Computed values

## amorphous InGaZnO4 of low density (5.24 g/cm³), O atom (bonded to 1 In, 1 Ga and 1 Zn at 1.81 to 2.09 Å), defect-free, quenched sample 5
r²SCAN with semicore states results
remark: such values missed their lab check; a learned potential made the glass
¹⁷O quadrupole coupling C_Q (eQV_zz/h): 4.21 MHz

## amorphous GaZnO_x (Ga/Zn = 2/1), O atom (bonded to 2 Ga and 1 Zn; 2.96 Å from the defect) at an O vacancy (charge +2; the missing O was bonded to 3 Ga; nearest metals Ga at 2.2 Å, Ga at 2.2 Å, Ga at 2.8 Å, Ga at 3.3 Å and Zn at 3.4 Å)
LAK on r²SCAN geometries results
remark: such values missed their lab check; a learned potential made the glass; includes a lasting rearrangement of the glass; the sign means little, as η is near 1
¹⁷O quadrupole coupling C_Q (eQV_zz/h): 4.00 MHz

## amorphous Ga2O3, O atom (bonded to 4 Ga; to 3 Ga without the defect; 3.07 Å from the defect) at an O vacancy holding one H (charge -1; as H on metal; the missing O was bonded to 3 Ga; nearest metals Ga at 1.1 Å, Ga at 1.6 Å, Ga at 2.5 Å, Ga at 3.1 Å and Ga at 3.4 Å)
HSE06 on r²SCAN geometries results
remark: such values missed their lab check; a learned potential made the glass; metals trap two of the electrons, and in HSE06 such forms are almost never as stable as charge +1
¹⁷O quadrupole coupling C_Q (eQV_zz/h): -2.36 MHz